DFT results

## methylated a-SiO2 representing SiOCH, with surface densities of 2.8 nm⁻² for Si-CH3 and 1.4 nm⁻² for OH, reaction [C2H3O2]* + MoO2Cl2 → Cl* + [C2H3O2]MoO2Cl at a full inhibitor layer of acetic acid (bound by AcOH + OH* → C2H3O2* + H2O; 0.7 per nm²), 1.45 nm² cell
ωB97M-V//r2SCAN+rVV10 results
remark: not checked against measurements; an unconfirmed saddle; one patch of a glass that a learned potential made; the slab may have a lower form
transition-state energy (relative to the separated reactants): 0.83 eV
activation barrier (from the adsorbed state): 1.43 eV